cubic Ta (110) [Im-3m], 18.8 Å slab by EAM (force field) -> surface energy 1.97 J/m² [measured: Ta (Im-3m): mean surface energy 2.5 J/m² (solid at melting point)]
Li2ZnCl4 [Fd-3m] by GGA-PBEsol -> calculated band gap 4.19 eV
tetragonal AgSrSeF (100) [P4/nmm], 4.2 Å slab by GGA-PBE -> mean distance to the nearest neighbour 2.527 Å, distance between the film's outermost nuclei 3.154 Å, shortest distance between two atoms 2.397 Å
cubic CuNiSi [F-43m] by GGA-PBEsol -> volume 12.9 Å³ per atom
rhombohedral HfSnO3 [R-3], sheet, 1 layer thick by r²SCAN -> ionization potential 5.83 eV
monoclinic B2NAs [C2/m], at a (010) biaxial strain of +3%, indices referred to the ordered structure's axes by GFN1-xTB (tight binding) -> density of states within about 0.4 eV of the Fermi level 0.114 states/eV per atom
rhombohedral SnTiMg2O6 [R3] by GGA-PBEsol -> shear modulus (Hill average) 80.08 GPa, Young's modulus (Hill average) 205.9 GPa, highest zone-centre vibration of the computed cell 670.0 cm⁻¹, energy of mixing from MgSnO3 and MgTiO3 in the R-3 structure 28.59 meV/atom, Poisson's ratio (Hill average) 0.285, longitudinal speed of sound in a polycrystal 7.459 km/s
SnSiGe2 [P-4m2], C substituting for Ge, 1 in 16 by GGA-PBEsol -> substitution energy 1.77 eV
CdCl2-type CoCl2, sheet, 1 layer thick by rVV10 -> ionization potential 6.58 eV
trigonal PtHfSe4 [P-3m1], Br_Se center (next to 3 Pt), substituted fraction x = 1/16 by r²SCAN+rVV10 (remark: doubtful) -> density of states within about 0.4 eV of the Fermi level 0.206 states/eV per atom
orthorhombic Al2GaP3 [Imm2] by GGA-PBE -> lattice constant a 3.896 Å, lattice constant b 11.69 Å, lattice constant c 5.505 Å
beta-MoGe2 (110) [I4/mmm], 4.7 Å slab by GGA-PBEsol -> work function 4.51 eV
fluorite-type CoSi2 (110) [Fm-3m], 3.8 Å slab by GGA-PBEsol -> density of states within about 0.2 eV of the Fermi level 0.612 states/eV per atom
hexagonal AlBNAs [P-6m2] by optB88-vdW -> calculated band gap 0.77 eV
tetragonal WMoO6 [P4mm] by GGA-PBE -> density 5.403 g/cm³, mean distance to the nearest neighbour 1.822 Å, lattice constant a 5.331 Å, mean distance from W to its 5 nearest neighbours 1.883 Å, mean distance from Mo to its 5 nearest neighbours 1.867 Å
orthorhombic TiSiO4 (100) [Cmmm], 6.3 Å slab by GGA-PBE -> electron affinity 4.69 eV